Calculations on interstitial H near the interface of SiO2 on relaxed Si0.25Ge0.75(001) (8.6 Å into the Si0.25Ge0.75 from interface 1, bonded to 1 Ge + 1 Si at charge +1, bonded to 1 Si at charge -1) with HISS (remark: one site in one model; the same calculation in HSE06 missed its lab check) yield an effective correlation energy U (charge 0) of -0.52 eV.
Calculations on Al replacing Si near the interface of Si3N4 on the polar Al0.25Ga0.75N surfaces (2.6 Å into the amorphous Si3N4 from interface 1, the metal face, (0001), of Al0.25Ga0.75N against Si3N4, at a site bonded to 4 N) with HSE06 (remark: one site in one model; the defect moves or rebonds away from this site; this method missed its lab check) yield an isotropic N-14 hyperfine coupling of the atom with the most spin (charge state 0) of 32.4 MHz.
With B2GP-PLYP-D3(BJ)//ωB97X-D3(BJ), we obtain for dissociative electron ionisation of isolated Fe(C6H6)(C4H6) (products: Fe(C4H6), C6H6⁺, 2 e⁻) (ligand: butadiene) (remark: not checked against measurements; the double hybrid and the other functionals disagree) a thermochemical threshold energy at 0 K of 12.52 eV.
With DD-PBE0 on HSE06 geometries, we obtain for vanadium substituting for Si in sinoite (disilicon dinitride oxide) (charge 0, spin 1/2, about C1 symmetry, nucleus: O with 1 Si at 1.62 Å and 1 V at 1.75 Å, 1.75 Å from the atom with the most spin) an isotropic ¹⁷O hyperfine coupling a of 5.88 MHz, an axial ¹⁷O hyperfine coupling b (A∥ = a + 2b) of -3.46 MHz, a quadrupole coupling eQVzz/h of ¹⁷O of -3.09 MHz and a net spin on the atom (in its Voronoi cell) of 0.006 electrons.
With r2SCAN on r2SCAN+rVV10 geometries, we obtain for intact adsorbed HfCp2Cl2 on Mo(110) surface with a 1/2 ML (2×1) oxygen overlayer in threefold sites (coverage 0.89 per nm²) a work function with the adsorbate of 3.49 eV.
With HSE06 on r2SCAN geometries, we obtain for an In atom (neighbours O at 2.07, 2.07, 2.11, 2.16 and 2.23 Å; nearest metal In at 3.21 Å; 4.39 Å from the defect) at an O vacancy with one H 2.4 Å away (charge 0; as H on metal; the missing O was bonded to 3 In and 1 Ga; the metals nearest to the vacant site are Ga at 1.6 Å, In at 2.3 Å, In at 2.5 Å, In at 3.6 Å and Ga at 3.8 Å) in amorphous In-Ga-Zn oxide (In:Ga:Zn = 3:1:1) (remark: a learned potential made the glass; it may ionize in a larger cell; this form is never the stable one in HSE06) a net s spin on the atom (in its PAW sphere) of 0.005 electrons, a net p spin on the atom (in its PAW sphere) of 0.001 electrons and a net d spin on the atom (in its PAW sphere) of 0.001 electrons.
With G0W0@ωB97X-D3(BJ)//ωB97X-D3(BJ), we obtain for gaseous Hf(NMe2)(OEt) (name: (dimethylamido)(ethoxo)hafnium) (remark: not checked against measurements) a binding energy of occupied level 1 (counted from the highest, with levels of like energy grouped) of 6.1 eV, a binding energy of occupied level 2 (counted from the highest, with levels of like energy grouped) of 8.7 eV, a binding energy of occupied level 3 (counted from the highest, with levels of like energy grouped) of 10.8 eV, a binding energy of occupied level 4 (counted from the highest, with levels of like energy grouped) of 11.6 eV, a binding energy of occupied level 5 (counted from the highest, with levels of like energy grouped) of 13.3 eV and a binding energy of occupied level 6 (counted from the highest, with levels of like energy grouped) of 13.7 eV.
With HSE06 on r2SCAN geometries, we obtain for a Zn atom (bonded to 4 O; 3.88 Å from the defect) (the higher in coupling of 2 such) at an O vacancy (charge 0; the missing O was bonded to 4 Zn; nearest metals Zn at 1.5 Å, Zn at 1.5 Å, Zn at 1.9 Å, Zn at 2.4 Å and Zn at 3.4 Å) in amorphous Ga-Zn oxide (Ga:Zn = 1:5) (remark: such values missed their lab check; a learned potential made the glass) a quadrupole coupling C_Q of ⁶⁷Zn of 17.2 MHz.
Calculations on one impact of a neutral 25 eV Br atom on Si(100)-(2×1) with Br-saturated dimers (1 Br on each dimer Si) (incident along the normal, on a line that passes 0.93 Å from Br 2.1 Å above the top and 0.70 Å from Si at the top, slab at 0 K, at the moment of the greatest force on the projectile) with r2SCAN+rVV10 on r2SCAN geometries (remark: not checked against measurements; one trajectory, not a mean) yield a potential energy (relative to the slab at rest and the projectile far away) of 8.85 eV.
With ωB97X-D3(BJ), we obtain for the gas-phase abstraction Ir(cod)Cp + CH3 → Ir(cyclo[CH2CH2CHCHCH2CHCHCH])Cp + CH4 (cod: 1,5-cyclooctadiene) a C-H distance (reacting bond in the first reactant) of 1.10 Å, a C-H Mayer bond order (reacting bond in the first reactant) of 0.93, a Hirshfeld charge on the Ir in the first reactant of 0.19 e and a Hirshfeld charge on the C at the reaction site in the first reactant of -0.08 e.
With rev-vdW-DF2, we obtain for the band of the Si-O stretch of O bonded to Hf and Si (mixed with the symmetric Hf-O stretch of O bonded to Hf and Si; the higher in wavenumber of 2 such; one mode per cell) at the reacting site after the step Hf-O-H* + SiH3(NiPr2) → Hf-O-SiH3* + HNiPr2 (earlier: HfCl4 binds at O-H and loses Cl as HCl, then H2O replaces the grafted group's Cl with OH, releasing HCl (three times)) on α-cristobalite SiO2(101) slab bearing 4.9 single silanols (≡Si-OH) per square nanometer of surface (1.6 nm² cell) (remark: not checked against measurements; the product may have lower forms) an infrared intensity (per cell, field normal to the surface) of 9.9 km/mol.
With r2SCAN, we obtain for a pair of substitutional manganese atoms on the Cu sublattice of cubic copper (Cu) (space group Fm-3m) (108-site supercell, 2.58 Å apart, on lattice sites 2.53 Å apart, sharing 4 host neighbours, antiparallel moments) a magnetic moment of Mn of 3.88 μB.
With rev-vdW-DF2, we obtain for Mn substituting for Cu at the coincidence interface of Al-terminated θ-CuAl2(001) with two sheets of graphene (one solute atom per 1.08 nm², matched at 3:20 surface cells, rotated by 15°, graphene strained by 3.5% and -0.4%) (remark: the same calculation in r2SCAN missed its lab check; an idealized interface, with no sites tried inside the graphene) a Rice-Wang change in the work of separation per solute atom (negative if embrittling) (solute on the CuAl2 fracture surface) of -0.04 eV.
With optB86b-vdW on r2SCAN geometries, we obtain for Mn migration by the vacancy mechanism in HfC (space group Fm-3m) (on C's site, paired with a vacancy of C) (remark: the same calculation in r2SCAN missed its lab check) an activation energy of diffusion at a fixed vacancy concentration of 2.21 eV.
With PBEsol on HSE06 geometries, we obtain for an In–H defect pair (In_Sn–H_i) in rutile stannic oxide (space group P4_2/mnm) (charge +1, spin 1/2, about C1 symmetry, nucleus: Sn with 6 O at 2.05 to 2.08 Å, 4.8 Å from the atom with the most spin) (remark: the isotropic part lacks core polarization) an isotropic ¹¹⁹Sn hyperfine coupling a of 22.6 MHz and an axial ¹¹⁹Sn hyperfine coupling b (A∥ = a + 2b) of -0.14 MHz.
With HSE06, we obtain for zinc substituting for hafnium near the interface of amorphous HfO2 on amorphous InGa3Zn2O8 (2.5 Å into the amorphous HfO2 from interface 2, at a site bonded to 6 O) (remark: one site in one model; a metastable level; the glass itself may hold the carrier; includes a wider rearrangement of the stack; involves a charge at which the stack's own anions bond to each other; not converged with the cell's size; this method missed its lab check) a transition level above valence band of amorphous InGa3Zn2O8 (+1/0) of 0.81 eV, a transition level below conduction band of amorphous InGa3Zn2O8 (+1/0) of 2.05 eV, a transition level above valence band of amorphous HfO2 (+1/0) of 0.73 eV and a transition level below conduction band of amorphous HfO2 (+1/0) of 4.83 eV.